Calculated properties

Task: estimate the r²SCAN result for trigonal In2Ga7 (P-31m).
Answer: reflectivity at 450 nm 85 %, reflectivity at 550 nm 82 %, reflectivity at 633 nm 77 % and reflectivity at 650 nm 76 %

Task: estimate the HSE06 result for rhombohedral Sc8GeTe4Se3 (R-3m).
Answer: computed electronic band gap 0.0 eV

Q: What does r²SCAN give for rhombohedral Ce3Pm4YN8 (R-3m)?
A: The Vzz at the Y nucleus is 1.14 ×10²¹ V/m² and the electric field gradient asymmetry η at the yttrium nucleus is 0.00.

Task: estimate the r2SCAN+U result for tetragonal K4LiNp3O12 (I4/mmm).
Answer: E_form -2.6 eV per atom